Simulation summary

[B2GP-PLYP-D3(BJ)//ωB97X-D3(BJ)] the gas-phase ion-pair formation e⁻ + SiH2(NHtBu)2 → SiH(NHtBu)2⁺ + H⁻ + e⁻ (remark: not checked against measurements): E_th (thermochemical, 0 K) = 8.49 eV
[ωB97M-V//ωB97X-D3(BJ)] CH2⁺ + CHF2 + 2e⁻ fragmentation channel of gas-phase CHF2CH2 under electron impact, parent molecule: 2,2-difluoroethyl radical (remark: not checked against measurements): E_th (thermochemical, 0 K) = 14.69 eV
[CCSD(T)//ωB97X-D3(BJ)] gas-phase ion-pair formation e⁻ + Te(tBu)F → Te(tBu)⁺ + F⁻ + e⁻ (remark: not checked against measurements): E_th (thermochemical, 0 K) = 8.27 eV
[CCSD(T)//ωB97X-D3(BJ)] non-resonant production of the fragment ion pair Ta⁺ + OH⁻ by electron impact on gaseous Ta(OH) (remark: not checked against measurements; spin-contaminated; an atom's spin-orbit lowering may be too small): E_th (thermochemical, 0 K) = 10.65 eV
[PBE0-D3(BJ)//ωB97X-D3(BJ)] electron-attachment-induced cleavage of vapor-phase AlH3(CO) into neutral AlH2(CO) and the atomic hydrogen anion (remark: not checked against measurements): E_th (thermochemical, 0 K) = 2.34 eV
[PBE0-D3(BJ)//ωB97X-D3(BJ)] the gas-phase dissociative electron attachment e⁻ + Co(SiH3)(CO) → Co(SiH3)⁻ + CO (remark: not checked against measurements; a ground state's spin is unsure): E_th (thermochemical, 0 K) = 0.56 eV
[PBE0-D3(BJ)//ωB97X-D3(BJ)] gas-phase electron-impact dissociative ionization e + SiF3(OSiH3) → SiF2(OSiH3)⁺ + F + 2e (remark: not checked against measurements): E_th (thermochemical, 0 K) = 14.75 eV
[PBE0-D3(BJ)//ωB97X-D3(BJ)] gas-phase dissociative electron attachment e⁻ + SnH(NMe2)2 → Sn(NMe2)2 + H⁻ (remark: not checked against measurements): E_th (thermochemical, 0 K) = 0.61 eV
[CCSD(T)//ωB97X-D3(BJ)] the gas-phase dissociative electron attachment e⁻ + Me2NNH2 → (CH3)2NNH⁻ + H, parent molecule: 1,1-dimethylhydrazine (remark: not checked against measurements): E_th (thermochemical, 0 K) = 3.35 eV
[B2GP-PLYP-D3(BJ)//ωB97X-D3(BJ)] the gas-phase ion-pair formation e⁻ + NbO(OH) → Nb(OH)⁺ + O⁻ + e⁻ (remark: not checked against measurements): E_th (thermochemical, 0 K) = 12.76 eV
[r2SCAN-D4//ωB97X-D3(BJ)] the gas-phase dissociative electron attachment e⁻ + SiH2ClI → SiHClI + H⁻ (remark: not checked against measurements): E_th (thermochemical, 0 K) = 2.89 eV
[ωB97M-V//ωB97X-D3(BJ)] the gas-phase dissociative ionization e⁻ + BH2(OH) → BH(OH) + H⁺ + 2 e⁻ (remark: not checked against measurements): E_th (thermochemical, 0 K) = 17.91 eV
[B2GP-PLYP-D3(BJ)//ωB97X-D3(BJ)] the gas-phase dissociative ionization e⁻ + Ru(allyl) → Ru⁺ + allyl + 2 e⁻ (remark: not checked against measurements; an atom's spin-orbit lowering may be too small): E_th (thermochemical, 0 K) = 10.03 eV
[PBE0-D3(BJ)//ωB97X-D3(BJ)] the gas-phase dissociative electron attachment e⁻ + ZrH2Cl → ZrHCl⁻ + H (remark: not checked against measurements; a structure keeps a stray imaginary mode): E_th (thermochemical, 0 K) = 2.05 eV
[PBE0-D3(BJ)//ωB97X-D3(BJ)] the gas-phase dissociative ionization e⁻ + SiBr(OMe)3 → SiBr(OMe)2 + OCH3⁺ (rearranged) + 2 e⁻ (remark: not checked against measurements): E_th (thermochemical, 0 K) = 12.23 eV
[B2GP-PLYP-D3(BJ)//ωB97X-D3(BJ)] the gas-phase ion-pair formation e⁻ + HfCl3(dmp) → HfCl2(dmp)⁺ + Cl⁻ + e⁻, dmp: 3-dimethylaminopropyl (remark: not checked against measurements): E_th (thermochemical, 0 K) = 7.02 eV
[B2GP-PLYP-D3(BJ)//ωB97X-D3(BJ)] the gas-phase dissociative electron attachment e⁻ + Zn(OAc)2 → Zn(OAc) + OAc⁻ (remark: not checked against measurements): E_th (thermochemical, 0 K) = 1.24 eV
[ωB97M-V//ωB97X-D3(BJ)] electron-attachment-induced cleavage of vapor-phase RhH2Cl into neutral RhHCl and the atomic hydrogen anion (remark: not checked against measurements; a species has a lower, rearranged form): E_th (thermochemical, 0 K) = 1.88 eV
[ωB97M-V//ωB97X-D3(BJ)] the gas-phase dissociative electron attachment e⁻ + WCp(CO)(NO) → WCp(CO)⁻ + NO (remark: not checked against measurements; far from the other functionals; a ground state's spin is unsure; spin-contaminated): E_th (thermochemical, 0 K) = 2.60 eV
[ωB97M-V//ωB97X-D3(BJ)] the gas-phase ion-pair formation e⁻ + SnH2Br2 → SnHBr2⁺ + H⁻ + e⁻ (remark: not checked against measurements): E_th (thermochemical, 0 K) = 10.18 eV
[PBE0-D3(BJ)//ωB97X-D3(BJ)] gas-phase reaction e + CoClBr → CoCl + Br⁺ + 2e (remark: not checked against measurements): E_th (thermochemical, 0 K) = 15.45 eV
[ωB97M-V//ωB97X-D3(BJ)] gas-phase electron-impact dissociative ionization e + SiF2ClI → SiFClI⁺ + F + 2e (remark: not checked against measurements): E_th (thermochemical, 0 K) = 14.37 eV
[PBE0-D3(BJ)//ωB97X-D3(BJ)] the gas-phase dissociative electron attachment e⁻ + SnCl4(NHMe2) → SnCl3(NHMe2)⁻ + Cl (remark: not checked against measurements): E_th (thermochemical, 0 K) = 0.01 eV
[CCSD(T)//ωB97X-D3(BJ)] reaction RuH(CO)(g) + e⁻ → RuH⁻(g) + CO(g) (remark: not checked against measurements): E_th (thermochemical, 0 K) = 1.43 eV